{"compound": "CdGePb₂Te₄", "space_group": "R3̄m", "system": "start: r²SCAN, carriers: holes", "method": "G0W0 from r²SCAN, with spin-orbit coupling where it matters, averaged at 300 K, over all directions", "avg. mh* at the G0W0 level [m₀]": 0.36}